* Th2HgTe in Fm-3m, element: Te: PBEsol, harmonic lowest Γ-point optical phonon frequency (PBEsol, negative if imaginary) 90 1/cm, PBEsol wavenumber of the highest mode at q = 0 with no LO-TO correction 113 1/cm, lowest cell-doubling zone-boundary phonon frequency from PBEsol (imaginary frequencies given as negative) 24 1/cm, largest imaginary phonon frequency from PBEsol (shown as negative, 0 if none) 0 1/cm, highest phonon frequency calculated with PBEsol 125 1/cm, mean vibrational frequency calculated with the PBEsol functional 76 1/cm
* IrAs2 in Fm-3m: r2SCAN density 10.64 g cm⁻³, E_coh 4.48 eV/atom, Fermi-level density of states 0.364 per eV per atom; vs measured: IrAs2 (P21/c): density = 10.86 g/cm³ (300 K)
* Y3InSb4O16 in P2, temperature: 300, carriers: electrons, doping: 19: AMSET in r²SCAN with spin-orbit coupling AMSET-calculated electron mobility μ_e at 300 K 79 cm² V⁻¹ s⁻¹, n-type Seebeck coefficient S (10¹⁹ cm⁻³, 300 K, AMSET) -146 uV/K
* Li2WO4 in P2/c: r2SCAN density 5.90 g cm⁻³, energy relative to the most stable decomposition products 78 meV per atom, E_coh 5.56 eV/atom